At the r2SCAN+rVV10 level, La3BiTe2 in Immm (remark: metallic, and in good metals electrons carry most of the heat) shows a K/G of 1.99, a longitudinal sound velocity of 3.71 km/s, a shear-wave speed cs of 2.04 km/s, an average speed of sound of 2.27 km/s, a characteristic Debye temperature Θ of 207 K and a minimal lattice thermal conductivity (k_min) of 0.41 W/m-K.
At the r2SCAN level, TaFeRhGa in F-43m shows a normalized volume derivative of the magnetic moment, (V/M)(dM/dV) of 1.97 and a bulk modulus B of 208 GPa.
According to r2SCAN+rVV10, orthorhombic Th2TlSe6 in Immm, orthorhombic has a V/N of 28.5 Å^3/atom.
At the r2SCAN level, orthorhombic RhZnCsF6 in Imma, orthorhombic shows a modulus of the zinc nuclear quadrupole coupling e²Qq/h of 11.2 MHz, a highest zero-field quadrupole resonance frequency of the Zn nuclei of 3.36 MHz, a principal component of the electric field gradient at the rhodium site of 6.20 ×10²¹ V/m² and an EFG asymmetry parameter η at the Rh site of 0.03.